La2AsO2 in I4/mmm
functional: r2SCAN meta-GGA
average Bader charge of La: 2.00 e
average Bader charge of As: -1.31 e
average Bader charge of O: -1.34 e

C12H34Cl2N2O2 in P-1
functional: r2SCAN+rVV10
average Bader charge of C: 0.15 e
average Bader charge of H: 0.13 e
average Bader charge of O: -1.24 e
average Bader charge of N: -1.04 e
average Bader charge of Cl: -0.78 e

Rb3PaO4 in Cmmm
functional: r2SCAN meta-GGA
average Bader charge of Rb: 0.82 e
average Bader charge of Pa: 2.84 e
average Bader charge of O: -1.33 e

UOICl in R3m
functional: r2SCAN+rVV10
average Bader charge of U: 2.40 e
average Bader charge of O: -1.23 e
average Bader charge of I: -0.50 e
average Bader charge of Cl: -0.67 e

ZnRh3O6 in Cmmm
functional: r2SCAN meta-GGA
average Bader charge of Zn: 1.37 e
average Bader charge of Rh: 1.46 e
average Bader charge of O: -0.96 e

gamma-trizinc diphosphate
functional: r2SCAN meta-GGA
average Bader charge of Zn: 1.44 e
average Bader charge of P: 3.88 e
average Bader charge of O: -1.51 e

Ce3Sb2N2 in C2/m
functional: r2SCAN meta-GGA
average Bader charge of Ce: 1.78 e
average Bader charge of Sb: -1.16 e
average Bader charge of N: -1.51 e

Y2IrSn6 in Cmmm
functional: r2SCAN meta-GGA
average Bader charge of Y: 1.56 e
average Bader charge of Ir: -1.35 e
average Bader charge of Sn: -0.30 e

Zr5Pb3Ge in P63/mcm
functional: r2SCAN meta-GGA
average Bader charge of Zr: 1.18 e
average Bader charge of Pb: -1.49 e
average Bader charge of Ge: -1.41 e

Cs2TlCuBr4 in Cmcm
functional: r2SCAN+rVV10
average Bader charge of Cs: 0.84 e
average Bader charge of Tl: 0.65 e
average Bader charge of Cu: 0.51 e
average Bader charge of Br: -0.71 e

SrMgAl2 in Cmcm
functional: r2SCAN meta-GGA
average Bader charge of Sr: 1.25 e
average Bader charge of Mg: 1.28 e
average Bader charge of Al: -1.27 e

Rb2SeCl4 in I4/mmm
functional: r2SCAN+rVV10
average Bader charge of Rb: 0.87 e
average Bader charge of Se: 0.59 e
average Bader charge of Cl: -0.58 e

Na2LiAlP2 in Cmce
functional: r2SCAN meta-GGA
average Bader charge of Na: 0.83 e
average Bader charge of Li: 0.86 e
average Bader charge of Al: 2.10 e
average Bader charge of P: -2.31 e

RbCaSb in P4/nmm
functional: r2SCAN+rVV10
average Bader charge of Rb: 0.74 e
average Bader charge of Ca: 1.36 e
average Bader charge of Sb: -2.10 e

HfCu6Al6 in Immm
functional: r2SCAN meta-GGA
average Bader charge of Hf: 1.30 e
average Bader charge of Cu: -1.17 e
average Bader charge of Al: 0.95 e

Sr6Bi2PI3 in C2/m
functional: r2SCAN+rVV10
average Bader charge of Sr: 1.44 e
average Bader charge of Bi: -1.96 e
average Bader charge of P: -2.07 e
average Bader charge of I: -0.88 e

Cr2CoPd9 in P4/mmm
functional: r2SCAN meta-GGA
average Bader charge of Cr: 1.02 e
average Bader charge of Co: 0.58 e
average Bader charge of Pd: -0.29 e

Sc4NiB14 in P4/mnc
functional: r2SCAN meta-GGA
average Bader charge of Sc: 1.70 e
average Bader charge of Ni: -0.14 e
average Bader charge of B: -0.48 e

In5SnBi2 in Pbam
functional: r2SCAN+rVV10
average Bader charge of In: 0.10 e
average Bader charge of Sn: -0.01 e
average Bader charge of Bi: -0.26 e

AcRuPN in P4/nmm
functional: r2SCAN meta-GGA
average Bader charge of Ac: 1.89 e
average Bader charge of Ru: -0.28 e
average Bader charge of P: 0.40 e
average Bader charge of N: -2.02 e

Pd6Pt2Sb in Immm
functional: r2SCAN meta-GGA
average Bader charge of Pd: -0.04 e
average Bader charge of Pt: -0.30 e
average Bader charge of Sb: 0.83 e

ScIrGe in P-62m
functional: r2SCAN meta-GGA
average Bader charge of Sc: 1.62 e
average Bader charge of Ir: -1.17 e
average Bader charge of Ge: -0.45 e

HoRuB4 in Pbam
functional: r2SCAN meta-GGA
average Bader charge of Ho: 1.73 e
average Bader charge of Ru: 0.04 e
average Bader charge of B: -0.44 e

Ba8Au3 in R-3
functional: r2SCAN meta-GGA
average Bader charge of Ba: 0.77 e
average Bader charge of Au: -2.04 e

Sr3BrCl5 in C2/m
functional: r2SCAN+rVV10
average Bader charge of Sr: 1.64 e
average Bader charge of Br: -0.79 e
average Bader charge of Cl: -0.82 e

TaNb4C4 in I4/m
functional: r2SCAN meta-GGA
average Bader charge of Ta: 1.20 e
average Bader charge of Nb: 1.60 e
average Bader charge of C: -1.90 e

Ba3V2S8 in R-3m
functional: r2SCAN+rVV10
average Bader charge of Ba: 1.54 e
average Bader charge of V: 1.62 e
average Bader charge of S: -0.98 e

Ni6PdPt3 in P21/m
functional: r2SCAN meta-GGA
average Bader charge of Ni: 0.31 e
average Bader charge of Pd: -0.23 e
average Bader charge of Pt: -0.55 e

NiGeTe in P21/c
functional: r2SCAN meta-GGA
average Bader charge of Ni: -0.13 e
average Bader charge of Ge: 0.29 e
average Bader charge of Te: -0.16 e

SbO(AsO4) in P212121
functional: r2SCAN meta-GGA
average Bader charge of Sb: 3.19 e
average Bader charge of As: 2.90 e
average Bader charge of O: -1.22 e

NiAs-type CoSe in P63/mmc
functional: r2SCAN meta-GGA
average Bader charge of Co: 0.59 e
average Bader charge of Se: -0.59 e

KNp2Cl8 in P-1
functional: r2SCAN+U
average Bader charge of K: 0.89 e
average Bader charge of Np: 2.29 e
average Bader charge of Cl: -0.68 e